Calculated properties

When Ruddlesden–Popper Ba$_3$Zr$_2$O$_7$ is calculated with r²SCAN+rVV10, the mass density is 6.13 g cm⁻³, the decomposition energy (negative if stable) is -1 meV atom⁻¹ and the E$_{coh}$ is 6.74 eV atom⁻¹.
When Sr$_2$Pd in Pnma, No. 62 is calculated with r²SCAN+rVV10, the mass density is 4.87 g cm⁻³, the decomposition energy (negative if stable) is 47 meV atom⁻¹, the E$_{coh}$ is 3.17 eV atom⁻¹ and the DOS(E$_F$) is 0.36 per eV per atom.
When alpha-Ga$_2$O$_3$ in R$\bar{3}$c, No. 167 is calculated with r²SCAN+rVV10, the mass density is 6.50 g cm⁻³, the decomposition energy (negative if stable) is 6 meV atom⁻¹ and the E$_{coh}$ is 5.06 eV atom⁻¹. Experiment gives it a density of 6.44 g/cm³ (corundum, calculated from unit cell). Experiment gives Ga2O3 (β, monoclinic, C2/m) a cohesive energy of 4.9031 eV per atom (0 K).
We ran r²SCAN on PbIn$_2$S$_4$ in C2/m, No. 12 (no spin) and found that its mass density is 5.33 g cm⁻³. Experiment gives PbIn2S4 (monoclinic) a density of 5.23 g/cm³ (calculated from X-ray cell).
When BaSm2CoO5 in Imm2 is calculated with r²SCAN+U, the mass density is 7.32 g cm⁻³ and the decomposition energy (negative if stable) is -31 meV atom⁻¹.
When NdZnGa$_3$ in I4mm, No. 107 is calculated with r²SCAN, the mass density is 7.26 g cm⁻³, the decomposition energy (negative if stable) is 11 meV atom⁻¹ and the DOS(E$_F$) is 0.17 per eV per atom.
When Ho$_2$CdTe$_4$ in Fd$\bar{3}$m, No. 227 is calculated with r²SCAN, the mass density is 6.42 g cm⁻³ and the decomposition energy (negative if stable) is 16 meV atom⁻¹.
When LiTiPd$_6$ in Fm$\bar{3}$m, No. 225 is calculated with r²SCAN, the mass density is 9.89 g cm⁻³, the decomposition energy (negative if stable) is 38 meV atom⁻¹, the E$_{coh}$ is 4.30 eV atom⁻¹ and the DOS(E$_F$) is 0.95 per eV per atom.